Computed values

crystal, symmetry, system, functional, remark, defect formation energy [eV]
β-CaB2H8, "P4_2/m, no. 84", "neutral hydrogen self-interstitial (H_i), 44-atom supercell, elemental reference states", hybrid DFT (HSE06), doubtful: it includes the strain energy of another functional's geometry, 3.26